With r2SCAN ΔSCF on HSE06 geometries, we obtain for an Al atom (bonded to 5 O at 1.73 to 1.91 Å; 4.3 Å into the amorphous Al2O3 from the interface) in a stack of a-Al$_{2}$O$_{3}$-coated a-SiO$_{2}$ (remark: atoms' shifts narrowly missed their lab check; one small model of the interface; the frozen core made Al's shifts 12% off in test molecules) a ΔBE(Al 2p) vs. the amorphous Al$_{2}$O$_{3}$ interior mean of -0.31 eV. Calculations on initially bare Ge(100), with buckled dimers (p(2×2)), after adsorbing 1.6 F per nm² (1.28 nm² cell) with RPBE//r2SCAN+rVV10 (remark: r2SCAN+rVV10 missed its lab check on level shifts) yield a ΔV$_{vac}$ relative to the unmodified surface, referenced to the bulk-like potential in the slab interior of 0.56 eV. Calculations on an O–H defect pair (O$_{\mathrm{i}}$–H$_{\mathrm{i}}$) in monoclinic InGaZnO$_{4}$ (#10) (Ga and Zn ordered in rows, charge 0, spin 1/2, about C1 symmetry, nucleus: In with 6 O at 2.16 to 2.24 Å, 5.07 Å from the atom with the most spin) with r2SCAN on HSE06 geometries (remark: this charge is never the stable one) yield a quadrupolar coupling constant C$_{Q}$ of ¹¹⁵In of 189 MHz and a ∫(ρ↑ − ρ↓) dV over the atom's Voronoi cell of 0.000 electrons. Calculations on a full inhibitor layer of 1,2-ethanedithiol (bound by ethanedithiol + OH* → C2H5S2* + H2O) on a-Al$_{2}$O$_{3}$ (7.2 OH/nm²) (in-plane cell area 1.11 nm², areal density of 2.7 molecules/nm²) with optB88-vdW//r2SCAN+rVV10 (remark: r2SCAN+rVV10 missed its lab check on layers' densities and losses; one patch of a glass that a learned potential made; the full layer is unfavourable at 200 °C and 100 Pa; the slab has a lower form) yield an average reaction energy per molecule of -0.22 eV and a reaction energy of putting back the most weakly held molecule of 0.05 eV. With LC-ωPBE-D3(BJ)/SMD//B3LYP-D4, we obtain for the aqueous reaction HF + H14Si9 (SMILES [SiH2]1[SiH]2[SiH2][SiH]3[SiH2][SiH]1[SiH2][SiH]3[SiH2]2) → H15FSi9 (SMILES F[SiH]1[SiH2][SiH]2[SiH2][SiH2][SiH2][SiH]([SiH2]1)[SiH2]2) (1 molar in pure water, molecules treated as undissociated, explicit solvent omitted) (remark: checked against only a few measurements; the continuum hydrates HF too weakly) a reaction Gibbs energy Δ$_{r}$G at 25 °C of -59.8 kJ/mol. Calculations on the reaction Al(CH3CH(CH2)CH3)3Cl* + Cu* → Al(CH3CH(CH2)CH3)2Cl* + Cu(CH3CH(CH2)CH3)* on Al-terminated θ-CuAl2(001) with RPBE//rev-vdW-DF2 (remark: this method puts whole depositions too far uphill; the surface itself rearranges) yield a ΔE of reaction with adsorbates at infinite separation of -0.51 eV. With optB86b-vdW on r2SCAN geometries, we obtain for dissolved Mn in TiAl3 (I4/mmm) (rich limits set by the pure elements or spontaneous vacancies, ignoring other compounds) (remark: the same calculation in r2SCAN missed its lab check; this route is in doubt) an activation energy for Al-vacancy-mediated diffusion at equilibrium under Ti-rich conditions, referenced to the most stable site of 2.59 eV and an equilibrium activation energy Q for diffusion via Al vacancies in the Al-rich limit, measured from its lowest-energy site of 4.68 eV. Calculations on the reaction Mo(CO)6 → Mo(CO)5* + CO* (dissociative adsorption) on clean (110) surface of W (1.13 nm² surface cell) with r2SCAN+rVV10 yield a q$_{Bader}$ of the reacting Mo atom at the TS of 1.23 e and a q$_{Bader}$ of the reacting C atom at the TS of -0.32 e. Calculations on a B–Au defect pair (BSi–AuSi) in diamond cubic Si (net charge 0, spin quantum number 1, approx. C1 local symmetry) with r2SCAN on HSE06 geometries (remark: the ground state is unsure) yield a total net spin on gold atoms of 0.30 electrons, a total net spin on boron atoms of 0.32 electrons and a total net spin on silicon atoms of 1.39 electrons. With ωB97X-D3(BJ), we obtain for gaseous InMe(Me-amd) (name: (N,N'-dimethylacetamidinato)(methyl)indium) an In–C distance (center to ligand) of 2.181 Å, an In–N distance (center to ligand) of 2.235 Å, an angle between the In–C and In–N bonds of 111 degrees and a θ_N-In-N of 60 degrees. Calculations on a surface Ru atom (bonded to 9 Ru, and to C of the adsorbate; 0.1 Å above the adsorbate-free surface's top heavy atom; one of 2 alike) beside intact adsorbed CF2 on clean (0001) surface of ruthenium (adsorbate coverage of 0.99 per nm²) with r2SCAN on r2SCAN+rVV10 geometries yield a Ru Bader charge (ground state) of 0.08 e and a Bader charge on Ru in the core-hole state, including the charge of the hole of -0.23 e. With PBE0-D3(BJ)//ωB97X-D3(BJ), we obtain for gaseous Ti(C5Me5) (name: (pentamethylcyclopentadienyl)titanium) (remark: the doublet is spin-contaminated, so the true gap may differ much; a ground state's spin is unsure) a change in electronic energy from quartet to doublet of 0.21 eV.